DFT results

According to HSE06 ΔSCF on r2SCAN+rVV10 geometries, a Cl atom (in Cl2OV; bonded to V; accepting an H bond from O; Cl-V 2.29 Å) of the adsorbed product of the step O-H* + VOCl3 → O-VOCl2* + HCl on hydroxyl-terminated α-Al2O3(0001) at a bridging OH coverage of 15.3 nm⁻² (surface coverage 0.73 nm⁻²) (remark: not checked against measurements; the product may have lower forms) has a core-level Cl 2p3/2 binding-energy shift (relative to Cl bonded to V in gaseous VOCl3) of -4.08 eV.
According to r2SCAN ΔSCF on r2SCAN+rVV10 geometries, a Cl atom (bonded to B; accepting 2 H bonds from O; one of 3 alike) of intact adsorbed BCl3 on OH-terminated AlN(0001) with H2O replacing OH on one in four of the top Al atoms (surface coverage 1.00 nm⁻²) (remark: not checked against measurements; the slab has an unscreened polarization field; the surface is metastable, as it has a lower form; a bond of the surface opens) has a core-level Cl 2p3/2 binding-energy shift (relative to Cl bonded to B in gaseous BCl3) of -3.02 eV, an initial-state part of the Cl 2p3/2 shift (relative to Cl bonded to B in gaseous BCl3) of -1.61 eV and a final-state (screening) part of the Cl 2p3/2 shift (relative to Cl bonded to B in gaseous BCl3) of -1.41 eV.
At the r2SCAN ΔSCF on r2SCAN+rVV10 geometries level, a Cl atom (bonded to 3 Cu of the surface; one of 3 alike) of reacted BiCl3 (split into Bi (on Cu) and 3 × Cl (on Cu)) on uncovered (111) face of copper (surface coverage 1.14 nm⁻²) (remark: not checked against measurements; other products may be lower) shows a core-level Cl 2p3/2 binding-energy shift (relative to Cl bonded to Bi in gaseous BiCl3, after adding the adsorbate-free surface's work function) of -2.21 eV, an initial-state part of the Cl 2p3/2 shift (relative to Cl bonded to Bi in gaseous BiCl3, after adding the adsorbate-free surface's work function) of 0.43 eV and a final-state (screening) part of the Cl 2p3/2 shift (relative to Cl bonded to Bi in gaseous BiCl3, after adding the adsorbate-free surface's work function) of -2.64 eV.
At the r2SCAN ΔSCF on r2SCAN+rVV10 geometries level, a Cl atom (bonded to Hf, and to Ga of the surface) of intact adsorbed HfCl4 on pristine In0.5Ga0.5As(110) (surface coverage 0.69 nm⁻²) (remark: not checked against measurements; the alloy is an ordered stand-in) shows a core-level Cl 2p3/2 binding-energy shift (relative to Cl bonded to Hf in gaseous HfCl4) of -2.34 eV, an initial-state part of the Cl 2p3/2 shift (relative to Cl bonded to Hf in gaseous HfCl4) of -0.32 eV and a final-state (screening) part of the Cl 2p3/2 shift (relative to Cl bonded to Hf in gaseous HfCl4) of -2.02 eV.
At the PBEsol ΔSCF on r2SCAN+rVV10 geometries level, a Cl atom (in AlCl2; bonded to Al; Cl-Al 2.08 Å) of reacted AlCl3 (split into AlCl2 (on F and O) and Cl (on Zn)) on fluorinated wurtzite ZnO(10-10) with 11.9 F per nm² (surface coverage 0.75 nm⁻²) (remark: not checked against measurements; the surface is metastable, as it has a lower form; other products may be lower) shows a core-level Cl 2p3/2 binding-energy shift (relative to Cl bonded to Al in gaseous AlCl3) of -1.40 eV.
According to r2SCAN ΔSCF on r2SCAN+rVV10 geometries, a Cl atom (in Cl3Nb; bonded to Nb; Cl-Nb 2.31 Å) of reacted NbCl5 (split into Cl3Nb (on Al and Ru) and 2 × Cl (on Al and Ru)) on pristine RuAl(110) (surface coverage 1.00 nm⁻²) (remark: not checked against measurements; other products may be lower) has a core-level Cl 2p3/2 binding-energy shift (relative to Cl bonded to Nb in gaseous NbCl5, a mean over 5 such atoms, after adding the adsorbate-free surface's work function) of -2.80 eV, an initial-state part of the Cl 2p3/2 shift (relative to Cl bonded to Nb in gaseous NbCl5, a mean over 5 such atoms, after adding the adsorbate-free surface's work function) of -0.87 eV and a final-state (screening) part of the Cl 2p3/2 shift (relative to Cl bonded to Nb in gaseous NbCl5, a mean over 5 such atoms, after adding the adsorbate-free surface's work function) of -1.93 eV.
At the r2SCAN ΔSCF on r2SCAN+rVV10 geometries level, a Cl atom (bonded to 2 Ga of the surface) of reacted SiMe3Cl (split into C3H9Si (on F) and Cl (on Ga)) on fluorinated β-Ga2O3(010) bearing 2.9 terminal and 8.7 bridging F per square nanometre (surface coverage 0.73 nm⁻²) (remark: not checked against measurements; the surface is metastable, as it has a lower form; other products may be lower) shows a core-level Cl 2p3/2 binding-energy shift (relative to Cl bonded to Si in gaseous SiMe3Cl) of 1.31 eV, an initial-state part of the Cl 2p3/2 shift (relative to Cl bonded to Si in gaseous SiMe3Cl) of 2.81 eV and a final-state (screening) part of the Cl 2p3/2 shift (relative to Cl bonded to Si in gaseous SiMe3Cl) of -1.50 eV.
At the PBEsol ΔSCF on r2SCAN+rVV10 geometries level, a Cl atom (bonded to Ti of the surface) of reacted SiH3Cl (split into SiH3 (on Si and Ti) and Cl (on Ti)) on clean C54 TiSi2(001) surface (surface coverage 0.64 nm⁻²) (remark: not checked against measurements; the thin slab distorts; the surface is metastable, as it has a lower form; other products may be lower) shows a core-level Cl 2p3/2 binding-energy shift (relative to Cl bonded to Si in gaseous SiH3Cl, after adding the adsorbate-free surface's work function) of -4.35 eV.
At the r2SCAN ΔSCF on r2SCAN+rVV10 geometries level, a Cl atom (bonded to S; one of 2 alike) of intact adsorbed SOCl2 on (2×2)-O/Ru(0001) (0.25 ML, hcp hollow) (surface coverage 0.99 nm⁻²) (remark: not checked against measurements; at best metastable, as a reacted form is lower) shows a core-level Cl 2p3/2 binding-energy shift (relative to Cl bonded to S in gaseous SOCl2, after adding the adsorbate-free surface's work function) of -2.97 eV, an initial-state part of the Cl 2p3/2 shift (relative to Cl bonded to S in gaseous SOCl2, after adding the adsorbate-free surface's work function) of 0.16 eV and a final-state (screening) part of the Cl 2p3/2 shift (relative to Cl bonded to S in gaseous SOCl2, after adding the adsorbate-free surface's work function) of -3.13 eV.
At the PBEsol ΔSCF on r2SCAN+rVV10 geometries level, a Cl atom (bonded to Hf of the surface) of the adsorbed product of the step SiCl3* → SiCl2* + Cl* (earlier: Si2Cl6 dissociates at its bond to SiCl3; SiCl3 = trichlorosilyl) on bare monoclinic HfO2(-111) (coverage 0.76 per nm²) (remark: not checked against measurements; the product may have lower forms) shows a core-level Cl 2p3/2 binding-energy shift (relative to Cl bonded to Si in gaseous Si2Cl6) of -3.29 eV.
According to HSE06 ΔSCF on r2SCAN+rVV10 geometries, a Cl atom (in Cl5Si2; bonded to Si; one of 5 alike) of the adsorbed product of the step O-H* + Si2Cl6 → O-Si(SiCl3)Cl2* + HCl (SiCl3 = trichlorosilyl) on TiO2(001) (anatase, hydroxylated, terminal OH at 4.7 nm⁻²) (surface coverage 0.78 nm⁻²) (remark: not checked against measurements; the real surface's full reconstruction is left out; the product may have lower forms) has a core-level Cl 2p3/2 binding-energy shift (relative to Cl bonded to Si in gaseous Si2Cl6) of -1.12 eV.
At the RPBE ΔSCF on r2SCAN+rVV10 geometries level, a Cl atom (in Cl3Hf; bonded to Hf) of the adsorbed product of the step HfCl4 → HfCl3* + Cl* on W(110) with half a monolayer of O adsorbed at three-fold hollows in a (2×1) pattern (surface coverage 0.88 nm⁻²) (remark: not checked against measurements; the product may have lower forms) shows a core-level Cl 2p3/2 binding-energy shift (relative to Cl bonded to Hf in gaseous HfCl4, after adding the adsorbate-free surface's work function) of -2.04 eV.
At the PBEsol ΔSCF on r2SCAN+rVV10 geometries level, a Cl atom (in Cl3Hf; bonded to Hf; Cl-Hf 2.30 Å; one of 2 alike) of the adsorbed product of the step HfCl4 → HfCl3* + Cl* on α-quartz SiO2(0001) with Si–O–Si bridges closing the surface and no hydroxyls (surface coverage 0.70 nm⁻²) (remark: not checked against measurements; the product may have lower forms) shows a core-level Cl 2p3/2 binding-energy shift (relative to Cl bonded to Hf in gaseous HfCl4) of -1.55 eV.
At the HSE06 ΔSCF on r2SCAN+rVV10 geometries level, a Cl atom (bonded to In of the surface) of the adsorbed product of the step TiCl4 → TiCl3* + Cl* on bare InP(110) (coverage 0.68 per nm²) (remark: not checked against measurements; the product may have lower forms) shows a core-level Cl 2p3/2 binding-energy shift (relative to Cl bonded to Ti in gaseous TiCl4) of -3.57 eV.
According to r2SCAN ΔSCF on r2SCAN+rVV10 geometries, a Cl atom (bonded to 3 Y of the surface) of reacted SiMe3Cl (split into C3H9Si (on O) and Cl (on Y)) on hydroxylated (111)-oriented slab of bixbyite Y2O3 with 3.1 bridged OH groups per nm² (surface coverage 0.52 nm⁻²) (remark: not checked against measurements; other products may be lower) has a core-level Cl 2p3/2 binding-energy shift (relative to Cl bonded to Si in gaseous SiMe3Cl) of -3.04 eV, an initial-state part of the Cl 2p3/2 shift (relative to Cl bonded to Si in gaseous SiMe3Cl) of -1.57 eV and a final-state (screening) part of the Cl 2p3/2 shift (relative to Cl bonded to Si in gaseous SiMe3Cl) of -1.47 eV.
According to PBEsol ΔSCF on r2SCAN+rVV10 geometries, a Cl atom (in Cl5Si2; bonded to Si; Cl-Si 2.07 Å; one of 4 alike) of reacted Si2Cl6 (split into Cl5Si2 (on Ge) and Cl (on Ge)) on bare Ge(100) in the p(2×2) buckled-dimer reconstruction (surface coverage 0.78 nm⁻²) (remark: not checked against measurements; other products may be lower) has a core-level Cl 2p3/2 binding-energy shift (relative to Cl bonded to Si in gaseous Si2Cl6) of -2.04 eV.
At the PBEsol ΔSCF on r2SCAN+rVV10 geometries level, a Cl atom (bonded to 2 Zr of the surface) of reacted SiH3Cl (split into SiH3 (on O) and Cl (on Zr)) on pristine monoclinic ZrO2(-111) (surface coverage 0.75 nm⁻²) (remark: not checked against measurements; other products may be lower) shows a core-level Cl 2p3/2 binding-energy shift (relative to Cl bonded to Si in gaseous SiH3Cl) of -2.98 eV.
At the r2SCAN ΔSCF on r2SCAN+rVV10 geometries level, a Cl atom (bonded to W) of intact adsorbed WOCl4 on uncovered (111) face of rhodium (surface coverage 1.01 nm⁻²) (remark: not checked against measurements; partly dissociated, with a bond stretched by over 18%; at best metastable, as a reacted form is lower; a charge-transfer final state, so the main line may lie higher) shows a core-level Cl 2p3/2 binding-energy shift (relative to Cl bonded to W in gaseous WOCl4, after adding the adsorbate-free surface's work function) of -2.88 eV and a final-state (screening) part of the Cl 2p3/2 shift (relative to Cl bonded to W in gaseous WOCl4, after adding the adsorbate-free surface's work function) of -2.01 eV.
At the HSE06 ΔSCF on r2SCAN+rVV10 geometries level, a Cl atom (in Cl4Si2; bonded to Si; one of 2 alike) of reacted Si2Cl6 (split into Cl4Si2 (on La and O) and 2 × Cl (on La)) on clean h-La2O3(0001) surface (surface coverage 0.83 nm⁻²) (remark: not checked against measurements; other products may be lower; a little less sure, as it converged slowly) shows a core-level Cl 2p3/2 binding-energy shift (relative to Cl bonded to Si in gaseous Si2Cl6) of -2.22 eV.
According to r2SCAN ΔSCF on r2SCAN+rVV10 geometries, a Cl atom (bonded to Si, and to Ga of the surface; Cl-Si 2.13 Å, Cl-surface Ga 2.53 Å; one of 2 alike) of intact adsorbed Si2Cl6 on bare GaN(10-10) (coverage 1.01 per nm²) (remark: not checked against measurements; partly dissociated, with a bond stretched by over 18%; at best metastable, as a reacted form is lower) has a core-level Cl 2p3/2 binding-energy shift (relative to Cl bonded to Si in gaseous Si2Cl6) of -1.07 eV, an initial-state part of the Cl 2p3/2 shift (relative to Cl bonded to Si in gaseous Si2Cl6) of 0.60 eV and a final-state (screening) part of the Cl 2p3/2 shift (relative to Cl bonded to Si in gaseous Si2Cl6) of -1.67 eV.
At the HSE06 ΔSCF on r2SCAN+rVV10 geometries level, a Cl atom (bonded to Si; Cl-Si 2.09 Å; one of 2 alike) of intact adsorbed Si2Cl6 on clean β-Si3N4(0001) surface (surface coverage 0.67 nm⁻²) (remark: not checked against measurements; the surface is metastable, as it has a lower form; partly dissociated, with a bond stretched by over 18%; at best metastable, as a reacted form is lower) shows a core-level Cl 2p3/2 binding-energy shift (relative to Cl bonded to Si in gaseous Si2Cl6) of -1.73 eV.
At the r2SCAN ΔSCF on r2SCAN+rVV10 geometries level, a Cl atom (bonded to 3 Pt of the surface; one of 2 alike) of reacted Cl2 (split into 2 × Cl (on Pt)) on bare Pt(111) (coverage 0.94 per nm²) (remark: not checked against measurements; other products may be lower) shows a core-level Cl 2p3/2 binding-energy shift (relative to Cl bonded to Cl in gaseous Cl2, after adding the adsorbate-free surface's work function) of -3.76 eV, an initial-state part of the Cl 2p3/2 shift (relative to Cl bonded to Cl in gaseous Cl2, after adding the adsorbate-free surface's work function) of 0.50 eV and a final-state (screening) part of the Cl 2p3/2 shift (relative to Cl bonded to Cl in gaseous Cl2, after adding the adsorbate-free surface's work function) of -4.26 eV.
According to RPBE ΔSCF on r2SCAN+rVV10 geometries, a Cl atom (in Cl3Si; bonded to Si; one of 2 alike) of reacted SiCl4 (split into Cl3Si (on Pd) and Cl (on Pd)) on uncovered (111) face of palladium (surface coverage 0.95 nm⁻²) (remark: not checked against measurements; other products may be lower) has a core-level Cl 2p3/2 binding-energy shift (relative to Cl bonded to Si in gaseous SiCl4, after adding the adsorbate-free surface's work function) of -3.21 eV.
According to PBEsol ΔSCF on r2SCAN+rVV10 geometries, a Cl atom (bonded to Mo; one of 2 alike) of intact adsorbed MoO2Cl2 on zinc-blende ZnS(110) at one H2S per top Zn, of which 1/3 have split into SH and H (surface coverage 0.82 nm⁻²) (remark: not checked against measurements; the surface is metastable, as it has a lower form) has a core-level Cl 2p3/2 binding-energy shift (relative to Cl bonded to Mo in gaseous MoO2Cl2) of -3.04 eV.